## GeAs$_{2}$Te$_{4}$ in R-3m, tungsten incorporated on the germanium sublattice (W$_\text{Ge}$), 1 in 4
DFT-HSE06 results
remark: doubtful: the moment doesn't fit the electron count, so bands are partly filled on this k-mesh
calculated largest energy gap near the Fermi level: 0.312 eV
calculated ε(lowest unoccupied) − ε(highest occupied): 0.000 eV
total spin magnetic moment of the cell: 3 μ_B
maximum local spin moment: 2.031 μ_B